With r2SCAN+rVV10, we obtain for the etch step (*N)2(*NH)Si(OH) + H2O(g) → (*N)(*NH)Si(OH)2 + *NH (H2O breaking the Si-N back bond (to *N)) on non-crystalline Si3N4 with surface concentrations [NH2] = 4.3 nm⁻² and [NH] = 4.3 nm⁻² (reacting Si: initial d(Si-O) = 1.64 Å, d(Si-N) = 1.71, 1.79, 1.86 Å, 1.86 Å bond broken, 1.16 nm² supercell) (remark: its edge-sharing tetrahedra may be unusually reactive; one patch of a glass that a learned potential made; one site of one small amorphous model; the surface is metastable, as it has a lower form) a change in surface-normal dipole per cell with products adsorbed vs. the pre-reaction surface (outward positive) of -0.01 e Å.
With r2SCAN+rVV10, we obtain for the reaction AlEt3 → AlEt2* + Et* (dissociative adsorption) on bare Si(100)-p(2×2) with asymmetric dimers (cell area 1.18 nm²) an outward dipole moment change of the cell, from the pre-step surface to the adsorbed products of 0.46 e Å.
With r2SCAN+rVV10, we obtain for the reaction Ga-O-H* + SiCl4 → Ga-O-SiCl3* + HCl (next cycle's ligand exchange; following O-H* + GaMe3 → O-GaMe2* + CH4 and then O-GaMe2* + H2O → O-GaMe(OH)* + CH4 and then O-GaMe(OH)* + H2O → O-Ga(OH)2* + CH4; the grafted Ga is bonded to one O and one OH of the surface) on α-cristobalite SiO2(101) at a hydroxyl coverage of 4.9 nm⁻² (one OH per silanol Si) (cell area 1.63 nm²) (remark: the starting surface has a lower form) a change in outward dipole moment per cell from the pre-reaction to the post-reaction surface (any gaseous product removed) of -0.21 e Å.
With r2SCAN+rVV10, we obtain for the etch step F2(g) → 2 F (together on the site's own Ge), with the surface's Ge-Ge and Ge-Ge parted, and Ge-Ge formed (the first reaction of F2 near the Ge-H end group's bond of (*Ge)(*GeH)2GeH) on H-terminated Ge(110) (one H per surface Ge atom) (cell area 1.36 nm²) a change in surface-normal dipole per cell with products adsorbed vs. the pre-reaction surface (outward positive) of -0.54 e Å.
With r2SCAN+rVV10, we obtain for the etch step (*Si)SiCl3 + *Ge-Cl → *Si-*Ge + SiCl4(g), where the two that stay were already bonded before the step (SiCl4 leaving, with a neighbour's Cl; once the site has reacted with 2 HCl) on (100) surface of Si0.5Ge0.5 in the 2×1 reconstruction with one Cl at each end of every dimer (site: Si, initial bonds (Å): Cl 2.04, Cl 2.04, Cl 2.04, Si 2.38, bond broken: 2.38 Å, cell area: 1.22 nm²) (remark: includes the strain of a crowded layer; one random arrangement of the alloy) a difference in outward supercell dipole between the transition state and the starting surface (TS minus surface) of 0.22 e Å, a Hirshfeld atomic charge q(Ge) of the reacting atom at the TS of 0.07 e and a Hirshfeld atomic charge q(Cl) of the reacting atom at the TS of 0.01 e.
Calculations on the reaction NH2* + H2O2 → OOH* + NH3 (surface group's replacement) on GaN(10-10) passivated with one NH2 group per top-layer Ga and one H atom per top-layer N (cell area 0.99 nm²) with r2SCAN+rVV10 yield a change in outward dipole moment per cell from the pre-reaction to the post-reaction surface (any gaseous product removed) of -0.06 e Å.